| formula | symmetry | system | method | remark | result |
|---|---|---|---|---|---|
| ZnHg4SeTe4 | Imm2 | - | SOGGA | - | volume 31.6 Å³ per atom |
| hexagonal TiVIr₆ | P-6m2 | at 10 GPa | HSEsol | - | density of states within about 0.2 eV of the Fermi level 0.319 states/eV per atom |
| monoclinic Pb₃STeSe | C2/m | +1.2% biaxial strain in the (100) plane | r²SCAN+rVV10 | - | energy relative to the unstrained cell 1.734 meV/atom; mean in-plane stress, positive in tension 0.770 GPa |
| trigonal Hf₆CN₂ | P-31m | - | WC | doubtful: it includes the strain energy of another functional's geometry | formation energy -1.14 eV per atom |
| tetragonal SnZnSe₂ | I-42d | - | WC | - | formation energy -0.37 eV per atom |
| monoclinic C₄H₄O₂ | P2₁ | - | GW (G₀W₀@PBEsol) | - | calculated smallest direct gap 6.852 eV |
| cubic MgZrCoIn | F-43m | - | optB86b-vdW | - | volume 16.9 Å³ per atom |
| trigonal Al₃P₂As | P3m1 | at 2 GPa | DFT (LDA) | - | volume 20.4 Å³ per atom |
| rhombohedral Y₃Sc₃Al₂N₈ | R3m | +0.75% uniaxial strain along [1-100] | hybrid DFT (HSE06) | - | lattice constant c 62.55 Å; density 5.013 g/cm³; mean distance to the nearest neighbour 2.245 Å; shortest distance from N to its first shell of neighbours 2.158 Å; longest distance from N to its first shell of neighbours 2.369 Å; mean transverse strain -0.192 % |
| tetragonal Ni₄Cu₃ | I4/mmm | +0.75% biaxial strain in the (001) plane | DFT (r2SCAN) | - | magnetic moment 0.35 μB per atom |
| orthorhombic Cs₂PdTe₂ | Immm | - | OFR2 | doubtful: it includes the strain energy of another functional's geometry | formation energy -0.90 eV per atom |
| rhombohedral KCd₂Mg₂As₃ | R-3m | - | PBEsol0 | - | calculated band gap 1.08 eV |
| trigonal BaTiSe₃ | P3m1 | +4.5% shear strain between [0001] and [11-20] | PET-OMat-S (machine-learned potential) | - | energy relative to the unstrained cell 4.382 meV/atom; shear stress 1.143 GPa |
| trigonal BaSbAsO₆ | P312 | - | DFT (PBEsol) | - | volume 14.7 Å³ per atom |
| R-Nb2O5 | C2/m | - | DFT (r2SCAN) | - | hole mass (harmonic mean over directions) 1.917 m_e |
| Mn2Fe4PdNi5 | Pmm2 | - | PET-OMat-S (machine-learned potential) | - | shear modulus (Hill average) 61.99 GPa; Young's modulus (Hill average) 163.2 GPa; Poisson's ratio (Hill average) 0.316; longitudinal speed of sound in a polycrystal 5.220 km/s; transverse speed of sound in a polycrystal 2.708 km/s; elastic Debye temperature 394.1 K |
| rhombohedral MgLa₂GeO₆ | R-3 | -3% biaxial strain in the (0001) plane, other dimensions held | DFT (r2SCAN) | doubtful: two programs disagree under PBEsol | energy relative to the unstrained cell 30.58 meV/atom |
| RbBrF2 | R-3m | - | vdW-DF-cx | - | volume 27.8 Å³ per atom |
| monoclinic C₃H₃BrN₂O₃ | P2₁/m | - | DFT (LDA) | doubtful: it includes the strain energy of another functional's geometry | formation energy -0.29 eV per atom |
| C9H4IN3S2 | P21/c | - | rVV10 | doubtful: it relaxed to a cell whose proportions differ from the given one's by over 8% | formation energy 0.06 eV per atom |
| trigonal In₅BP₃Sb₃ | P3m1 | - | SevenNet-0 (machine-learned potential) | - | elastic constant C44 9.76 GPa; Poisson's ratio (Hill average) 0.362; Vickers hardness (empirical estimate) 2.145 GPa; longitudinal speed of sound in a polycrystal 3.575 km/s; transverse speed of sound in a polycrystal 1.665 km/s; elastic Debye temperature 183.4 K |
| monoclinic BaSrTl₄Se₄ | P2/m | - | rVV10 | - | hole mass (harmonic mean over directions) 0.353 m_e; shear modulus (Hill average) 15.16 GPa; Young's modulus (Hill average) 38.52 GPa; Poisson's ratio (Hill average) 0.270 |
| tetragonal TaPd₄ | I4/m | - | DFT (r2SCAN) | - | volume 15.3 Å³ per atom |
| NiTeO | P4/nmm | - | OFR2 | - | density of states within about 0.4 eV of the Fermi level 0.725 states/eV per atom |